Calculated properties

Within PBEsol, Mg3STe2 [Imm2] (remark: without LO-TO splitting) is found to have a top optical phonon of 326 cm-1.
Within vdW-DF-C09, FeKO6I [P312] (at 5 gigapascals) is found to have a largest spin moment on one atom of 1.627 μB.
Within PET-OMat-S (machine-learned potential), Sn2Co4Cr3 [P-3m1] (remark: not the ground state) is found to have an energy of formation of 0.11 eV/atom.
Pt10SnTiP2 [I4/mmm] was studied in optPBE-vdW, where its energy of formation equals -0.47 eV/atom.
CoZr4N5 [I4/m] was studied in HSE06 (remark: not the ground state), where its calculated band gap equals 0.00 eV.
Mn2CrMgB4 [Pmmm] was studied in LDA, where its density of states within about 0.2 eV of the Fermi level equals 0.459 states/eV per atom.
InGaPSb [P3m1] was studied in SevenNet-0 (machine-learned potential), where its shear modulus (Hill average) equals 18.21 GPa, its Young's modulus (Hill average) equals 48.25 GPa, its elastic constant C11 equals 72.43 GPa, its elastic constant C12 equals 34.54 GPa, its elastic constant C13 equals 29.96 GPa and its elastic constant C33 equals 78.69 GPa.
Within PBEsol, Cu7Cr [Fm-3m] is found to have a net moment of 0.51 μB/atom.
Within PBEsol, HfCu2Se3 [C2/m] is found to have an energy of formation of -0.73 eV/atom.
Within PBEsol, Rb4O8ICl3 [Imm2] (+2% uniaxial strain along [010]) is found to have a volume of 20.5 Å³/atom.
Zn2MgCl6 [C2/m] was studied in HSE06, where its calculated smallest direct gap equals 6.077 eV.
NaAg3HfTe4 [P-43m] was studied in GLLB-SC, where its mean electron mass equals 0.35 m_e.